Calculated properties

2D NbOBr2 (monolayer, NbOI2 prototype), lowest form kept from a search in a 1×2 cell, on the polar form's lattice, space group Pm | r2SCAN+rVV10 (remark: not checked against measurements; only roughly relaxed, and may have returned to the polar or another known form) | energy difference ΔE (this structure minus the polar one): 3.00 meV per 8-atom cell | magnitude of the electrostatic potential step across it: 0.000 V | vertical centre-to-centre distance between the highest and lowest atoms: 4.21 Å
NbOI2 monolayer (NbOI2 structure type), in a form with the cell's two metals shifted opposite ways, on the polar form's lattice | r2SCAN+rVV10 (remark: not checked against measurements) | energy difference ΔE (this structure minus the polar one): 3.42 meV per 8-atom cell